Simulation summary

At the hybrid DFT (HSE06) level, I1 Mo1 Na1 O6 (space group P2$_1$) shows a calculated band gap E$_g$ of 3.7 eV.